{"formula": "Al₁₇P₁₈H₃", "sg": "Cm", "case": "(1 1 -1) surface", "xc": "r²SCAN", "remark": "may be polar", "E_surf [J m⁻²]": 1.1}
{"formula": "Co16MoO4(TeO6)4(TeO3)3", "sg": "P1", "xc": "r²SCAN+U+rVV10", "density [g/cm3]": 5.63, "energy relative to competing phases [meV/atom]": 27}
{"formula": "HgTi₃S₄", "sg": "P2", "xc": "r²SCAN", "average volume per atom [Å³ per atom]": 19}
{"formula": "CoRhGe2", "sg": "P21", "xc": "r²SCAN", "shear modulus of elasticity [GPa]": 68, "E [GPa]": 176}